SevenNet-l3i5 (machine-learned potential) predicts that Mg4 O16 S3 Te1 in P-43m (remark: doubtful: the cell and its end members may not have kept one structure) has an energy of mixing from MgSO4 and MgTeO4 in the F-43m structure of 8.575 meV/atom.